With r2SCAN, we obtain for gallium impurity at the CSL Σ5 (310)[001] symmetric tilt boundary in fcc aluminum (substituting for Al 1.8 Å from the boundary plane, one solute atom per 1.01 nm²) (remark: this method missed its lab check) a segregation energy from substitutional solution in bulk aluminum (negative when the solute is bound) of -0.17 eV.